When Pd4Zr3 [R-3] (after r2SCAN structural relaxation) is calculated with LAK + Boltzmann transport with a constant mean free path (remark: not checked against measurements), the orbital contribution to the transverse MR ratio (3-axis avg., B·λ = 100 T·nm) is 2.9 %, the orbital contribution to the transverse MR ratio (3-axis avg., B·λ = 1000 T·nm) is 64 %, the ordinary (orbital) longitudinal magnetoresistance averaged over three axes at a field–mean-free-path product of 100 T nm is 1.7 % and the ordinary (orbital) longitudinal magnetoresistance averaged over three axes at a field–mean-free-path product of 1000 T nm is 32 %.
When the reaction O-Co(C5H5)* + H2O + H2O → O-Co(OH)* + CpH + H2O (co-reactant's ligand exchange; following O-H* + CoCp2 → O-Co(C5H5)* + CpH; the grafted Co is bonded to one O and one OH of the surface) on α-cristobalite SiO2(101) with 4.9 single silanols per nm² (1.63 nm² cell) is calculated with r2SCAN+rVV10 (remark: the reference surface isn't in its lowest form; the reference surface relaxed to a lower form), the TS bond length r(Co–C), longest of 5 bonds broken in the reaction is 2.09 Å and the lower bound on the size of the imaginary frequency along the reaction coordinate at the TS is 993 cm⁻¹.
We ran ωB97M-V/SMD//B3LYP-D4 on Ge–Si bond cleavage by aqueous OH⁻ in Ge(OSiH3)3-SiH3 (a cluster model of SiGe beneath its native oxide) (3 additional explicit water molecules, 1 M etchant, associative mechanism) (remark: this method missed its lab check; ωB97M-V's barriers for Ge and SiGe are far above those from measured etch rates) and found that its free energy of activation ΔG_act (25 °C, max. rise from reactants or any prior minimum) is 106.7 kJ/mol, its log10 k (Eyring, per bond, k in s⁻¹, 25 °C, 1 M etchant) is -5.9 and its dilute-limit log k at 25 °C (k = second-order Eyring rate constant per bond in M⁻¹ s⁻¹) is -3.4.
We ran r2SCAN on the Σ33 (554)[1-10] symmetric tilt grain boundary in bcc Ta (remark: this method missed its lab check) and found that its grain boundary energy (γgb) is 1.503 J/m2 and its excess volume per unit interface area is 0.12 Å.
We ran PBE0-D3(BJ)//ωB97X-D3(BJ) on the gas-phase dissociative ionization e⁻ + Ga(MeCp)Me2 → Ga(MeCp)Me + CH3⁺ + 2 e⁻ (remark: not checked against measurements) and found that its thermochemical reaction threshold ΔE(0 K) is 13.05 eV.
When the uptake of one NH2OH molecule by [Ti(OH)4(H2O)2](aq) to produce [Ti(NH2O)(OH)3(H2O)](aq) with loss of 2 H2O (ligand, in any protonation state: hydroxylamine) is calculated with PBE0-D3(BJ)/SMD//B3LYP-D4 with no outer waters (remark: not checked against measurements, and ωB97M-V/SMD's mean absolute error on binding constants is 8.1 log units), the log10 equilibrium constant (25 °C) is 9.0.
When the oxidation of the Ge–Si bond in the SiGe cluster model GeH2(OH)-SiH3 by H2O2 in aqueous solution (3 more waters included explicitly, 1 mol dm⁻³ etchant, oxidation proceeds stepwise) is calculated with PBE0-D3(BJ)/SMD//B3LYP-D4 (remark: this method missed its lab check; the change with temperature is unreliable; ωB97M-V's barriers for Ge and SiGe are far above those from measured etch rates), the log10 k (Eyring, per bond, k in s⁻¹, 80 °C, 1 M etchant) is -1.6.
We ran rev-vdW-DF2 on the Langmuir–Hinshelwood step cyclo[C(CH2CH3)CH(O)CHCHCHCH](a) + O(a) → cyclo[C(CH2CH2)CH(O)CHCHCHCH](a) + OH(a) over Ru(10-11) and found that its length of the breaking C-H bond in the transition state is 1.48 Å, its TS H···O distance (bond formation) is 1.31 Å, its magnitude of the TS imaginary frequency with the slab atoms held fixed is 1532 cm⁻¹, its net adsorbate charge at the transition state from Bader analysis is -1.69 e and its ZPE correction to the forward barrier is -0.18 eV.
We ran PBEsol ΔSCF on r2SCAN+rVV10 geometries on a surface Ir atom (bonded to H and 9 Ir; 1.2 Å below the adsorbate-free surface's top heavy atom) beside reacted CH2 (split into CH (on Ir and O) and H (on Ir)) on Ir(111), with a quarter layer of O in fcc hollows (2×2) (coverage 0.98 per nm²) (remark: other products may be lower) and found that its Ir 4f7/2 XPS peak position on a Fermi-referenced binding-energy scale calibrated with one measured line is 60.42 eV and its XPS chemical shift of Ir 4f7/2 from the substrate component is -0.39 eV.
When HfO2 in the polar orthorhombic Pca2_1 structure with La replacing 6.25% of the cations and O vacancies on 1.56% (compensating) and 3.12% (uncompensated) of the O sites (stress-free, one Hf30La2O61 SQS, monodomain, 1 = long axis, 3 = polarization direction with fluorite as the nonpolar reference) is calculated with PBEsol (remark: not checked against measurements; the gap is narrow, which makes responses unsure), the elastic modulus C11 is 346 GPa, the elastic modulus C22 is 352 GPa, the elastic modulus C33 is 346 GPa, the elastic modulus C23 is 121 GPa, the elastic modulus C13 is 111 GPa and the elastic modulus C12 is 138 GPa.
When the gas-phase ion-pair formation e⁻ + MoMeF → MoMe⁺ + F⁻ + e⁻ is calculated with B2GP-PLYP-D3(BJ)//ωB97X-D3(BJ) (remark: not checked against measurements), the thermochemical reaction threshold ΔE(0 K) is 9.07 eV.
We ran RPBE on rescaled r2SCAN geometries (VASP) on Cd solute atom at an Au lattice site, coherent TB on (111), in Au [Fm-3m] (remark: not checked against measurements) and found that its segregation energy at the site closest to the fault plane (negative = bound) is -0.022 eV.